Simulation summary

A neutral Zn-on-P antisite (5-fold site) in Ca2Ir4ZnP3 (space group P-4m2) (30-atom cell, from the pure elements) was studied in SG4 (remark: doubtful: it includes the strain energy of another functional's geometry), where its defect formation energy equals 1.45 eV. Within r2SCAN, a (1 0 0) slab of CrCo₃ (space group I4/mmm) (slab thickness = 3.5 Å) is found to have a net spin moment of 2.53 Bohr magnetons per atom.